First-principles data

FeNi5Ga2 (I4/mmm, #139); PBEsol; bulk modulus: 200 GPa
Pb5SSe2Te2 (R3m); MACE-MPA-0 (machine-learned potential); bulk modulus: 42 GPa
Mg4CdZnS6 (P2/m, #10); PET-MAD-S 1.6 (machine-learned potential); bulk modulus: 83 GPa
Sc2TiGaC (P4/mmm, #123); MACE-MPA-0 (machine-learned potential); bulk modulus: 108 GPa
Ca2In3GaTe8 (Pm, #6); PET-OMat-S (machine-learned potential); bulk modulus: 24 GPa
Cd5AuAg2 (Immm); MACE-MPA-0 (machine-learned potential) (remark: doubtful: it relaxed to a cell whose proportions differ from the given one's by over 8%); bulk modulus: 66 GPa
In2Ga2Te5Se (Cm, #8); PET-OMat-S+D3(BJ) (machine-learned potential); bulk modulus: 28 GPa
Ti2Pt2SiGe (P-4m2, #115); r²SCAN; bulk modulus: 174 GPa
AuAg2Zn (P4/mmm, #123); HISS; bulk modulus: 107 GPa
CSi9 (R3m, #160); PET-MAD-S 1.6 (machine-learned potential); bulk modulus: 99 GPa
TiPtZnIn (F-43m, #216); PBEsol; bulk modulus: 148 GPa
MgHgZn2S4 (I-42m); PBEsol; bulk modulus: 68 GPa
Mg2NiCu3 (R-3m, #166); PBEsol; bulk modulus: 113 GPa
Mn2GeTe4 (I-42m); PBEsol; bulk modulus: 25 GPa
ScTiAu2 (P4/mmm, #123); PBEsol; bulk modulus: 133 GPa
Na2TlPS4 (I-42m, #121); PBEsol; bulk modulus: 27 GPa
SrIr3B2 (P6/mmm, #191); MACE-MPA-0 (machine-learned potential); bulk modulus: 223 GPa
Li2MgGeSe2S2 (C2, #5); PET-OMat-S+D3(BJ) (machine-learned potential); bulk modulus: 40 GPa
TiCu3 (P63/mmc, #194); PBEsol; bulk modulus: 157 GPa
Zr2CAs (P63/mmc); PBEsol; bulk modulus: 172 GPa
magnesium metastannate (R32, #155); PET-OMAD-S (machine-learned potential); bulk modulus: 154 GPa
Cd2Hg5Te7 (R3m, #160); Stillinger-Weber (force field); bulk modulus: 42 GPa
TlK2InCl4 (P2/m, #10); PBEsol; bulk modulus: 21 GPa
lanthanum oxytelluride (P-3m1, #164); r²SCAN; bulk modulus: 85 GPa